Formula  Symmetry  Theory  Result
NiPt5  #12  r2SCAN meta-GGA  magnetization M 0.46 μB per atom
ZrFe3Zn9  #12  r2SCAN meta-GGA  shortest Fe–Zn bond length 2.48 Å; distance between nearest zinc atoms 2.50 Å; shortest Zr–Zn bond length 2.93 Å
Y5Ru4In  #123  r2SCAN meta-GGA  (ρλ)_max (worst transport axis) 15.7 ×10⁻¹⁶ Ω m²
Sr2ScZrAs4  P2/m  r²SCAN+rVV10  ε_2 at 0.5 eV excluding the intraband (Drude) term 17; ε_2 at 0.75 eV excluding the intraband (Drude) term 15; ε_2 at 1 eV excluding the intraband (Drude) term 11; ε_2 at 1.25 eV excluding the intraband (Drude) term 13; ε_2 at 1.5 eV excluding the intraband (Drude) term 11; ε_2 at 2 eV excluding the intraband (Drude) term 10